Computed values

rev-vdW-DF2 predicts that the SiH* adlayer on hexagonal MoSi2(10-11) (Si termination) (1.07 nm² cell) (remark: not checked against measurements) has an average formation energy per adsorbate at a coverage of 13.1 nm⁻², relative to gas-phase SiH4 and H2 of -0.18 eV and an average formation energy per adsorbate at a coverage of 14.1 nm⁻², relative to gas-phase SiH4 and H2 of -0.09 eV.
RPBE//rev-vdW-DF2 gives BH-covered Ru(10-11) (0.93 nm² cell) an average formation energy per adsorbate at a coverage of 17.3 nm⁻², relative to gas-phase BH3 and H2 of -1.55 eV, an average formation energy per adsorbate at a coverage of 22.7 nm⁻², relative to gas-phase BH3 and H2 of -1.27 eV and an average formation energy per adsorbate at a coverage of 23.8 nm⁻², relative to gas-phase BH3 and H2 of -1.20 eV.